First-principles data

Q: What does hybrid DFT (HSE06) give for the calcium-nitrogen pair (Ca_La–N_O) in rhombohedral lanthanum aluminate (in its lowest form at each charge) (remark: rough, as the host's stress is far from linear; depends on the cell's size; not checked against measurements)?
A: The formation energy change ΔE_form at the VBM for defect charge +4 and a -1.5% hydrostatic change in cell volume is 240 meV, the formation energy change ΔE_form at the VBM for defect charge +4 and a +1.5% hydrostatic change in cell volume is -252 meV, the change in defect formation energy at -1% strain under uniaxial stress along [100] for charge state +4, most favorable orientation, Fermi level at the VBM is 221 meV and the change in defect formation energy at +1% strain under uniaxial stress along [100] for charge state +4, most favorable orientation, Fermi level at the VBM is -4 meV.

Task: estimate the RPBE on r2SCAN geometries result for Zr on Ru's site in amorphous Ru50Ta50 (mean over sites) (remark: not checked against measurements; a learned potential made the glass; some hops differ from the host atom's; only 1 site gave a value; sites were chosen for an easy hop of the host's atom).
Answer: binding energy to a neighboring Ru vacancy (positive = attractive) 0.17 eV

Q: What does transition-state theory on r2SCAN+rVV10 give for one NH3 molecule in borosilicate glass with an atomic ratio B:Si = 4:15 (modeled as Si30B8O72) (at one cell's bottleneck, in a ring of 7 Si, 1 B and 8 O atoms, centred 1.77 Å from the nearest atom of the undisturbed glass, closest contact H to O 2.14 Å) (remark: not checked against measurements; the glass is a bond-switching model; may hold only below about 10^-2 Pa; a lower path may be missing; uncertain by an order of magnitude or more; a real film may be far more permeable)?
A: The base-10 logarithm of the gas permeability of that cell in mol/(m·s·Pa) at 25 °C in the dilute limit is -23.0.

Task: estimate the PBEsol ΔSCF on r2SCAN+rVV10 geometries result for a surface N atom (bonded to 3 Ti, and to Mg of the adsorbate; level with the adsorbate-free surface's top heavy atom) beside the adsorbed product of the step N-H* + MgCp2 → N-Mg(C5H5)* + CpH on TiN(111) with NH adsorbed at 100% of the lattice positions that the next N atoms would occupy (coverage 1.08 per nm²) (remark: its lab check passed, but had no case like this; an idealized termination; the product may have lower forms).
Answer: BE(N 1s) relative to the Fermi edge with single-line experimental calibration 395.95 eV and N 1s binding energy shift relative to the substrate peak -1.48 eV

Q: What does PBE0-D3(BJ)//ωB97X-D3(BJ) give for the gas-phase abstraction Pt(CH3)2(CO)2 + CH3 → Pt(CH2)(CH3)(CO)2 + CH4 (remark: the same calculation in ωB97M-V missed its lab check on activation energies)?
A: The enthalpic barrier at 298 K from infinitely separated reactants along the doublet reaction path is 29.8 kJ mol⁻¹.

Task: estimate the HSE06 + one-dimensional multiphonon theory result for an arsenic-on-aluminum substitution (As_Al) in alpha-alumina in R-3c (net spin 1 μB at charge -3 and 0 μB at charge -4, in a metastable form at charge -3) (remark: one charge is never the lowest (negative U); an unsure charge correction; the carrier changes its orbital on the way; other routes probably dominate; the repulsion is overstated; such values missed their lab check badly, and real capture can be far faster).
Answer: direct multiphonon electron capture cross-section at 300 K, charge state -3 1.3e-23 cm², direct multiphonon electron capture cross-section at 450 K, charge state -3 9.5e-23 cm², electron capture coefficient Cn at 300 K by direct multiphonon capture, initial charge state -3 2.4e-16 cm³/s and thermal activation energy of σn near 300 K, electron capture at q = -3 0.14 eV

Q: What does DFT (r2SCAN) give for an O atom (of a hydroxyl; neighbours Zn at 1.94 Å (which has 4 O), Zn at 2.08 Å (4 O), Zn at 2.26 Å (5 O); H at 0.996 Å; 1.0 Å from the defect) at interstitial H (charge -1; as a hydroxyl; nearest metals Zn at 2.3 Å, Zn at 2.3 Å, Zn at 2.5 Å, Zn at 2.6 Å and Zn at 2.8 Å) in a-InGaZnO (In:Ga:Zn = 2:1:3) (remark: not checked against measurements; a learned potential made the glass; metals trap two of the electrons, and in HSE06 such forms are almost never as stable as charge +1; includes a lasting rearrangement of the glass; without the cell's charged background, about 0.2 eV higher per unit of positive charge; with the core hole its sign may differ)?
A: The ΔEB(O 1s, initial state) with respect to the pristine-film O average is 0.16 eV and the initial-state ΔBE(O 1s) vs. the same atom without the defect is 0.06 eV.

Q: What does HISS give for Pt on Si's site next to interstitial O in diamond cubic Si in Fd-3m (net spin 1 μB at charge +1 and 0 μB at charge 0) (remark: such barriers missed their lab check, and real ones can be far lower)?
A: The ΔEb for e⁻ capture (Marcus), initial charge state +1 is 2.01 eV and the ΔEb for h⁺ capture (Marcus), initial charge state 0 is 0.00 eV.

Task: estimate the PBEsol on rescaled r2SCAN geometries result for (01-12) cleavage through a layer of interstitial H in lithium tantalate in R3c (LiNbO3-type structure, 7.12 H per nm² or 2 per primitive cell of the plane, neutral cell, cut between atomic planes 1.03 Å apart, with Li outermost on one side and O on the other) (remark: not checked against measurements; may depend on the slab's thickness).
Answer: change in the work of rigid separation from the pure host value, per hydrogen atom -0.84 eV

Q: What does harmonic transition-state theory on RPBE//rev-vdW-DF2 give for the elementary step Ni(CH3N(CH2)CH2CH2N(CH3)CH3)_ad → Ni_ad + CH3N(CH2)CH2CH2N(CH3)CH3_ad on aluminum-terminated Ni2Al3(10-11) (remark: the surface itself rearranges; a lower minimum than the products' lies just after the saddle)?
A: The log10(k_rev/s⁻¹) at 300 °C, per site at unit coverages is 3.5.

Task: estimate the PBEsol ΔSCF on r2SCAN+rVV10 geometries result for an N atom (bonded to 2 H and C, and to Hf of the surface; donating an H bond to O) of intact adsorbed tBuNH2 on surface-hydroxylated m-HfO2(-111) (2.3 OH_t and 2.3 OH_br per nm²) (coverage 0.76 per nm²) (remark: not checked against measurements).
Answer: core-level N 1s binding-energy shift (relative to N bonded to 2 H and C in gaseous tBuNH2) -0.41 eV

Q: What does DFT (r2SCAN) give for an O atom (bonded to 2 In and 1 Ga; 3.18 Å from the defect) at an O vacancy (charge 0; the missing O was bonded to 2 In and 2 Ga; nearest metals In at 2.0 Å, Ga at 2.0 Å, Ga at 2.4 Å, In at 2.9 Å and In at 3.4 Å) in amorphous In-Ga oxide (In:Ga = 1:1) (remark: not checked against measurements; a learned potential made the glass; with the core hole its sign may differ)?
A: The ΔEB(O 1s, initial state) with respect to the pristine-film O average is -0.23 eV and the initial-state ΔBE(O 1s) vs. the same atom without the defect is -0.03 eV.

Task: estimate the hybrid DFT (HSE06) result for a chromium-on-zinc substitution (Cr_Zn) in cubic zinc selenide (net spin 3 μB at charge +1 and 4 μB at charge 0) (remark: from an extrapolated curve; such barriers missed their lab check, and real ones can be far lower).
Answer: ΔEb for electron capture, q = +1 (classical, from potential energy curves along the configuration coordinate) 1.89 eV and classical barrier for hole capture at charge state 0 (configuration-coordinate diagram) 0.01 eV

Q: What does r2SCAN ΔSCF give for an In atom (with a share of the trapped electrons; neighbours O at 2.08, 2.20, 2.23 and 2.27 Å; nearest metal In at 3.09 Å; 1.98 Å from the defect) at an O vacancy (charge 0; the missing O was bonded to 4 In; nearest metals In at 1.7 Å, In at 2.0 Å, In at 2.3 Å, In at 2.7 Å and In at 3.4 Å) in amorphous In2O3 (remark: not checked against measurements; a learned potential made the glass)?
A: The In 3d binding energy relative to the average for indium in the defect-free film is -0.12 eV.

Task: estimate the LDA on r2SCAN+rVV10 geometries result for a parallel-plate capacitor of wurtzite-type Al0.67Sc0.33N(0001) with both Mo(110) plates grounded (8 cation planes thick, ordered alloy with zigzag chains of the rarer cation, bcc Mo strained to fit the film, abrupt single-domain model, polarized from bottom to top, with one N vacancy in the layer of cation plane 6 from the bottom, one per 83 Å², neutral cell) (remark: not checked against measurements).
Answer: VFE (uncorrected, relative to N2 at 0 K) 4.62 eV

Q: What does HSE06 on r2SCAN geometries give for an O atom (bonded to 2 In and 2 Zn; 2.94 Å from the defect) at interstitial H (charge +1; as a hydroxyl; nearest metals Zn at 2.3 Å, In at 2.6 Å, In at 2.7 Å, In at 2.8 Å and In at 3.0 Å) in a-In-Zn-O (cation ratio In:Zn = 2:1) (remark: such values missed their lab check; a learned potential made the glass)?
A: The ¹⁷O quadrupole coupling C_Q (eQV_zz/h) is -2.85 MHz.

Task: estimate the hybrid DFT (HSE06) result for In_Hf near the a-HfO2/a-In3GaZn2O8 interface (1.2 Å into the amorphous HfO2 from interface 2, at a site bonded to 6 O) (remark: one site in one model; involves a charge at which the stack's own anions bond to each other; this method missed its lab check).
Answer: effective electron correlation energy, U_eff, of the defect in charge state 0 -0.58 eV

Q: What does r2SCAN on HSE06 geometries give for a silver-on-hafnium substitution (Ag_Hf) in HZO in Pc (polar orthorhombic phase, Hf and Zr in alternate (001) planes, charge +1, spin 1, about C1 symmetry, nucleus: Ag with 5 O at 1.98 to 2.52 Å, part of the defect, 2.52 Å from the atom with the most spin) (remark: transition-metal guests' couplings missed their lab check; a lower, rearranged state exists; the orbital term is left out, and may be large)?
A: The ¹⁰⁷Ag dipolar hyperfine coupling T (A∥ = a_iso + 2T) is -3.22 MHz.

Task: estimate the r2SCAN on r2SCAN+rVV10 geometries result for a freestanding (110)-oriented film of GeO2 in the α-PbO2 structure (Pbcn, 4 cation layers thick) (indexed on a 4.3 × 5.3 × 4.8 Å cell, with 2 H2O taken up on each face per 33 Å² cell) (remark: not checked against measurements; sensitive to the arrangement of H).
Answer: absolute value of the vacuum-level discontinuity across the film 0.00 eV

Task: estimate the rev-vdW-DF2 result for the reaction Ni(iPr-amd)2(g) → Ni(s) + 2 CH3CH(CH3)NCHCH3(g) + 2 C2H2(g) + 2 HCN(g) + 3 H2(g) (iPr-amd: N,N'-diisopropylacetamidinate) (remark: this method missed its lab check, putting depositions too far uphill).
Answer: ZPE-uncorrected reaction energy (electronic energies only) 9.48 eV, free energy change of the reaction at 200 °C, 1 bar of each gas 2.37 eV, free energy change of the reaction at 300 °C, 1 bar of each gas 1.13 eV and free energy change of the reaction at 400 °C, 1 bar of each gas -0.12 eV

Task: estimate the r2SCAN-D4/SMD//B3LYP-D4 result for the scission of the Si-N bond of Si(NH2)F2-N(SiH3)2 (a Si3N4 model cluster) by H2F3⁻ in aqueous solution (3 further explicit waters, etchant at 1 mol/L, associative path) (remark: this method missed its lab check; ωB97M-V's Si-N barriers are far below those from measured etch rates).
Answer: overall free-energy barrier ΔG‡ (25 °C, largest climb from the reactants or any earlier minimum) 25.4 kJ mol⁻¹ and log10 of the pseudo-first-order Eyring rate constant per bond in s⁻¹ at 25 °C and 1 mol/L etchant 8.4

Task: estimate the ωB97M-V//r2SCAN+rVV10 result for the ligand transfer F* + AlH(CH3)2 → H* + AlF(CH3)2, which hands H to a top Li atom (originally bonded to 5 F) on LiF(100) (1.18 nm² cell) (remark: not checked against measurements; the ligand ends on another atom).
Answer: energy of the separated products relative to the separated reactants 0.66 eV

Task: estimate the ωB97M-V//r2SCAN+rVV10 result for the etch step (*O)2SiF2 + HF(g) + H2O(g) → (*O)SiF3 + *OH + H2O(g) (HF breaking the Si-O back bond, with H2O as the proton's relay; once the site has reacted with 1 HF) on OH-covered amorphous SiO2 (4.1 nm⁻²) (at a site where one Si atom starts bonded to F at 1.57, F at 1.58, O at 1.59, O at 1.61 Å, 1.45 nm² cell) (remark: r2SCAN+rVV10 missed its lab check on barriers; one patch of a glass that a learned potential made; one site of one small amorphous model; the surface is metastable, as it has a lower form).
Answer: reverse reaction barrier with the products still adsorbed 0.41 eV

Q: What does r2SCAN+rVV10 give for diamond(111), with one H on each top C atom, after replacing 4.6 H per nm² by Cl (0.88 nm² cell) (remark: this method missed its lab check on level shifts)?
A: The highest occupied state of the slab's upper half relative to the vacuum level is -5.34 eV and the E_CBM − E_vac for the slab's top half is -1.35 eV.

Q: What does r2SCAN ΔSCF give for the carbon-tin pair (C_O–Sn_Ga) in monoclinic gallium oxide (charge +1, on the O site with 3 Ga at 1.84 to 1.94 Å and the Ga site with 6 O at 1.94 to 2.07 Å, atom: C with 1 O at 1.58 Å, 2 Ga at 1.94 Å and 1 Sn at 2.09 Å, part of the defect) (remark: such values missed their lab check)?
A: The initial-state component of the C 1s XPS chemical shift, referenced to the carbon interstitial in the +4 charge state is -6.68 eV.

Task: estimate the DFT (r2SCAN) result for the hafnium-silicon pair (Hf_Al–Si_Al) in wurtzite aluminum nitride (charge 0, C1 symmetry, atom: the defect's Si, with 4 N as neighbours).
Answer: on-site IFC along the stiffest principal axis (rest of the lattice fixed) 27.1 eV/Å², intermediate principal value of the onsite force-constant tensor Φii (all other atoms clamped) 24.3 eV/Å² and on-site IFC (softest axis, other atoms fixed) 12.6 eV/Å²

Q: What does hybrid DFT (HSE06) give for the beryllium-beryllium pair (Be_B–Be_B) in h-boron nitride (at the measured lattice, charge +1, spin 3/2, about C1 symmetry, nucleus: B with 3 N at 1.42 to 1.45 Å, 3.12 Å from the atom with the most spin) (remark: in a test radical the isotropic part was over 25% off the all-electron value)?
A: The smallest-magnitude ¹¹B A-tensor principal component is -6.19 MHz, the ¹¹B principal hyperfine component A2 (intermediate in magnitude) is -8.26 MHz, the ¹¹B hyperfine tensor eigenvalue of largest magnitude is -11.7 MHz and the core-polarization contribution to the ¹¹B isotropic hyperfine coupling constant is 1.62 MHz.

Task: estimate the PBE0-D3(BJ)/SMD//B3LYP-D4 with no outer waters result for the aqueous equilibrium [Ga(H2O)6]³⁺ + C9H6NO⁻ ⇌ [Ga(C9H6NO)(H2O)4]²⁺ + 2 H2O (ligand, in any protonation state: 8-hydroxyquinolinate) (remark: the same calculation in ωB97M-V/SMD missed its lab check; the method's mean absolute error on like measurements is 10.0 log units).
Answer: log10 of the association constant at 25 °C 27.9

Q: What does ωB97M-V//r2SCAN+rVV10 give for the etch step CF3I(g) → CF2 (near the surface, with no covalent bond to it) + F (on 1 Si) + I (on 1 C and 1 Si) (CF3I breaking its C-I bond) on adsorbate-free 4H-SiC(11-20) (1.07 nm² cell) (remark: not checked against measurements)?
A: The Ea from the adsorbed state is 0.43 eV, the transition-state energy vs. reactants at infinite separation is -0.43 eV and the reverse reaction barrier is 1.31 eV.

Task: estimate the HSE06 on r2SCAN geometries result for a Zn atom (bonded to 5 O and 1 H; to 5 O without the defect; 1.82 Å from the defect) at interstitial H (charge -1; as H on metal; nearest metals Zn at 1.7 Å, Zn at 1.8 Å, Ga at 3.1 Å, Zn at 3.1 Å and Ga at 3.2 Å) in a-InGaZnO (In:Ga:Zn = 3:2:1) (remark: such values missed their lab check; a learned potential made the glass; usually not the lowest form at this charge).
Answer: ⁶⁷Zn quadrupolar coupling constant C_Q 5.2 MHz

Q: What does ωB97M-V//ωB97X-D3(BJ) give for gaseous Sc(NH2)(NEtMe)2 (name: amidobis(ethylmethylamido)scandium)?
A: The change in cation energy upon geometry optimization from the neutral structure (cation rearranges) is -0.72 eV.

Task: estimate the DFT (r2SCAN) result for Ge dangling bond back-bonded to two Ge and one O near the HfO2/Ge(001) interface (0.4 Å into the Ge from interface 2, the lower (001) face of Ge against HfO2, total charge 0, reaction: among the atoms of Ge-H + HF, a step that breaks Ge-H, O-Hf, Hf-O, O-H and Hf-F and forms Ge-F, Hf-O and H-H) (remark: one path at one site in one model; a more direct path may be much lower; an end point may not be fully relaxed; may include a change elsewhere in the stack; more than one step, with one saddle converged; the path dips below its start; only H's modes are counted; not checked against measurements).
Answer: zero-point vibrational energy (ZPVE) correction to the forward barrier height, with H -0.135 eV, forward-barrier shift from zero-point motion with deuterium -0.095 eV, change in reverse barrier height due to zero-point energy, H case -0.028 eV, zero-point energy correction to the reverse barrier for deuterium -0.020 eV, zero-point vibrational energy (ZPVE) correction to the energy of reaction, with H -0.106 eV and ΔE_ZPE (reaction, D) -0.075 eV